First-principles data

At the DFT (r2SCAN) level, dehydrated K-natrolite (K2Al2Si3O10) shows a stiffness coefficient c11 of 44.8 GPa, a stiffness coefficient c12 of 31.9 GPa, a stiffness coefficient c13 of 15.1 GPa, a stiffness coefficient c22 of 56.4 GPa, a stiffness coefficient c23 of 6.2 GPa and a stiffness coefficient c33 of 78.0 GPa.
At the DFT (r2SCAN) level, tetragonal Sc4Ge2O [I4/mmm, tetragonal] shows a combined compliance S11 + S12 (0 K) of 4.51 1/TPa, an elastic compliance S13 at 0 K of -1.59 1/TPa and an elastic compliance S33 at 0 K of 7.36 1/TPa.